Computed values

HSE06 gives V_O + 2 F near the a-HfO2/a-SiO2 interface (2.0 angstroms inside the HfO2 (amorphous) from interface 1) (remark: one site in one model; this method missed its lab check) an isotropic hyperfine coupling constant A_iso of the 17O nucleus with the most spin density, charge state +1 of -84.1 MHz.